r²SCAN run on In at the coincidence interface of Mo(110) with Al-terminated α-Al2O3(0001), most stable site, one solute atom per 0.77 nm², matched at 11:4 surface cells, rotated by 7.1°, Al2O3 strained by 2.4% and -3.9% (remark: an idealized interface, with no sites tried inside the Al2O3) finished: r_min(In–Mo) measured from the solute = 2.81 angstrom, r_min(In–Al) measured from the solute = 2.96 angstrom, r_min(In–O) measured from the solute = 3.47 angstrom, Bader partial charge of the In impurity atom = -0.17 e, Voronoi volume of the In solute = 19.6 Å³